DFT results

At the DFT (r2SCAN) level, a Ga atom (bonded to 4 O; 3.20 Å from the defect) at an O vacancy holding one H (charge +1; as H on metal; the missing O was bonded to 3 Ga; nearest metals Ga at 1.8 Å, Ga at 2.0 Å, Ga at 2.3 Å, Zn at 3.2 Å and Ga at 3.3 Å) in amorphous Ga-Zn oxide (Ga:Zn = 2:1) (remark: such values missed their lab check; a learned potential made the glass) shows a quadrupole coupling C_Q of ⁷¹Ga of 18.3 MHz and a field-gradient asymmetry η of 0.29.
According to HSE06 on r²SCAN geometries, a Ga atom (bonded to 4 O; 3.63 Å from the defect) at interstitial H (charge -1; as a hydroxyl; nearest metals In at 2.5 Å, In at 2.7 Å, Zn at 2.8 Å, In at 2.8 Å and In at 3.1 Å) in a-InGaZnO4 at a low density of 5.24 g/cm³ (remark: such values missed their lab check; a learned potential made the glass; metals trap two of the electrons, and in HSE06 such forms are almost never as stable as charge +1; includes a lasting rearrangement of the glass) has a quadrupole coupling C_Q of ⁷¹Ga of 18.2 MHz.
At the DFT (r2SCAN) level, a Ga atom (neighbours O at 1.87, 1.90 and 2.00 Å; H at 1.58 Å; nearest metal In at 3.05 Å; 1.58 Å from the defect) at an O vacancy holding one H (charge +1; as H on metal; the missing O was bonded to 1 In and 2 Ga; nearest metals Ga at 1.8 Å, In at 2.3 Å, Ga at 2.7 Å, In at 3.6 Å and In at 3.6 Å) in amorphous multicomponent oxide with In, Ga and Zn cations in a mole ratio of 4:1:1 (remark: such values missed their lab check; a learned potential made the glass) shows a quadrupole coupling C_Q of ⁷¹Ga of 29.0 MHz and a field-gradient asymmetry η of 0.41.
According to HSE06 on r²SCAN geometries, a Ga atom (bonded to 4 O at 1.84 to 1.89 Å) in amorphous Ga2O3 (defect-free, quenched sample 4) (remark: such values missed their lab check; a learned potential made the glass) has a quadrupole coupling C_Q of ⁷¹Ga of -9.1 MHz.
At the HSE06 on r²SCAN geometries level, a Ga atom (bonded to 4 O at 1.82 to 1.96 Å) in amorphous In-Ga oxide (In:Ga = 1:1) (defect-free, quenched sample 1) (remark: such values missed their lab check; a learned potential made the glass) shows a quadrupole coupling C_Q of ⁷¹Ga of 24.8 MHz.
At the LAK on r²SCAN geometries level, a Ga atom (bonded to 4 O at 1.81 to 1.85 Å) in amorphous multicomponent oxide with In, Ga and Zn cations in a mole ratio of 3:1:2 (quenched, defect-free, sample ID 1) (remark: such values missed their lab check; a learned potential made the glass) shows a quadrupole coupling C_Q of ⁷¹Ga of 20.1 MHz.
At the HSE06 on r²SCAN geometries level, a Ga atom (neighbours O at 1.90, 1.90, 1.97 and 2.09 Å; H at 1.56 Å; nearest metal Ga at 2.92 Å; 1.56 Å from the defect) at interstitial H (charge -1; as H on metal; nearest metals Ga at 1.6 Å, Ga at 2.5 Å, Ga at 2.8 Å, Ga at 3.0 Å and Ga at 3.3 Å) in amorphous Ga-Zn oxide (Ga:Zn = 5:1) (remark: such values missed their lab check; a learned potential made the glass; usually not the lowest form at this charge) shows a quadrupole coupling C_Q of ⁷¹Ga of -28.2 MHz and a field-gradient asymmetry η of 0.65.
At the DFT (r2SCAN) level, a Ga atom (bonded to 4 O; 3.85 Å from the defect) at an O vacancy (charge 0; the missing O was bonded to 1 In, 2 Ga and 1 Zn; nearest metals Ga at 1.6 Å, In at 1.7 Å, Ga at 2.1 Å, Zn at 2.5 Å and Zn at 3.6 Å) in amorphous multicomponent oxide with In, Ga and Zn cations in a mole ratio of 1:2:1 (remark: such values missed their lab check; a learned potential made the glass) shows a quadrupole coupling C_Q of ⁷¹Ga of -8.8 MHz and a field-gradient asymmetry η of 0.72.